DFT results

PdNbZr2 in P4/mmm, No. 123 by r²SCAN → ΔEf -0.34 eV per atom
Ru2LaSi2N in I4/mmm, No. 139 by r²SCAN+D3(BJ) → ΔEf -1.05 eV per atom